Simulation summary

With r2SCAN, we obtain for Y3Au4Zn2 (space group Amm2) a theoretical density of 10.51 g/cm³, a formation energy with respect to competing phases of 9 meV/atom, a cohesive energy Ec of 4.02 eV per atom and a D(EF) of 0.58 per eV per atom. Calculations on germanium monotelluride (space group Pnma) with r2SCAN+rVV10 yield a theoretical density of 5.87 g/cm³, a formation energy with respect to competing phases of 57 meV/atom and a cohesive energy Ec of 3.29 eV per atom. When GeTe (R3m) is measured, the cohesive energy is 589 kJ/mol (heats of formation). When GeTe (rhombohedral, R3m) is measured, the density is 6.19 g/cm³.